Calculated properties

crystal  space group  system  functional  remark  result
orthorhombic InB$_3$PBi$_3$  Pmm2  -  LAK  -  density of states within about 0.2 eV of the Fermi energy 0.186 states/eV per atom
orthorhombic Sc$_5$SeS$_4$  Immm  -0.5% axial strain in the [100] direction  HSEsol  -  density of states within about 0.2 eV of the Fermi energy 0.420 states/eV per atom; elastic strain energy 0.148 meV atom⁻¹; applied uniaxial stress (σ > 0 for tension) -0.438 GPa
orthorhombic AlV$_3$N  Cmcm  -  BEEF-vdW  -  density of states within about 0.2 eV of the Fermi energy 0.877 states/eV per atom
tetragonal CuRh$_3$Cr$_2$  P4/mmm  -  rMGGAC  -  density of states within about 0.2 eV of the Fermi energy 0.937 states/eV per atom
hexagonal Bi$_2$NiMn$_6$  P-62m  -  LDA  doubtful: it relaxed to a cell whose proportions differ from the given one's by over 8%  density of states within about 0.2 eV of the Fermi energy 0.942 states/eV per atom; spin polarization near E$_F$ -21.12 %; maximum spin magnetic moment on a single atom 2.992 Bohr magnetons
hexagonal GaNiHf  P-62m  +2% axial strain in the [0001] direction  SCAN  -  density of states within about 0.2 eV of the Fermi energy 0.352 states/eV per atom
tetragonal Co$_2$RhLiC  P4/mmm  -  GGA-PBEsol  -  density of states within about 0.2 eV of the Fermi energy 0.930 states/eV per atom; spin polarization near E$_F$ -75.84 %; maximum spin magnetic moment on a single atom 0.912 Bohr magnetons; E$_{MCA}$ (positive: easy axis, negative: easy plane) -0.156 meV atom⁻¹; MAE per unit volume (positive for easy-axis anisotropy) -2.309 MJ/m³; orbital moment m$_{orb}$ of the most strongly magnetic element 0.023 Bohr magnetons
rhombohedral In$_5$PAs$_4$  R-3m  -  r2SCAN+D3(BJ)  doubtful  density of states within about 0.2 eV of the Fermi energy 0.465 states/eV per atom